DFT results

hexagonal Al2PAs (space group P-6m2), substitutional Ge on the As site, sublattice concentration 1/9 by PET-OMat-S (machine-learned potential) => substitution energy E_sub 0.92 eV
La2NiRuO6 (space group P21/c), Fe substituting for Ni, 1 in 4 by PBEsol => substitution energy E_sub -0.93 eV
orthorhombic Y3ScO6 (space group Cmc21), substitutional Hf on the Sc site, sublattice concentration 1/4 by MACE-MPA-0 (machine-learned potential) => substitution energy E_sub 0.12 eV
trigonal Al3B3As4Sb2 (space group P3m1), substitutional Si on the As site (site 2 of 4), sublattice concentration 1/12 by MACE-MPA-0 (machine-learned potential) => substitution energy E_sub 0.39 eV
monoclinic CuGa5Te8 (space group C2), substitutional Se on the Te site (site 1 of 4), sublattice concentration 1/24 by PET-MAD-S 1.6 (machine-learned potential) => substitution energy E_sub -0.33 eV
monoclinic Pt4Ni3Al2 (space group C2/m), substitutional Pd on the Pt site (next to 4 Al, 4 Ni and 4 Pt), sublattice concentration 1/16 by SevenNet-0 (machine-learned potential) => substitution energy E_sub 0.14 eV
orthorhombic In3GaAs4 (space group Amm2), substitutional B on the Ga site, sublattice concentration 1/4 by PBEsol => substitution energy E_sub 1.90 eV
orthorhombic SrZrCu10 (space group Pmmm), substitutional Ag on the Cu site (site 2 of 5), sublattice concentration 1/20 by MACE-MPA-0 (machine-learned potential) => substitution energy E_sub -0.06 eV
orthorhombic ZnP2O4H4 (space group Pmma), substitutional S on the O site (2-fold site), sublattice concentration 1/16 by r2SCAN+rVV10 (remark: doubtful: the cell isn't fully relaxed) => substitution energy E_sub 2.99 eV
β-MoGe2 (space group I4/mmm), Nb substituting for Mo, 1 in 9 by PBEsol => substitution energy E_sub -0.37 eV
tetragonal In3S4 (space group I41/amd), substitutional Zn on the In site (6-fold site), sublattice concentration 1/12 by r2SCAN => substitution energy E_sub -0.62 eV
Ag2Ga2SSe3 (space group C2), Al substituting for Ga, 1 in 8 by r2SCAN+rVV10 (remark: doubtful: it includes the strain energy of another functional's geometry) => substitution energy E_sub -0.87 eV